r2SCAN meta-GGA predicts that La8Ge5Bi [I-4] has a La 5d orbital occupancy per atom of 2.0, a La 4f orbital occupancy per atom of 0.1, a lanthanum 4f band centre (filled states only, Fermi level at zero) of -1.39 eV, a Ge 4s orbital occupancy per atom of 1.4, a germanium 4s band centre (filled states only, Fermi level at zero) of -7.82 eV and a Ge 4p orbital occupancy per atom of 3.0.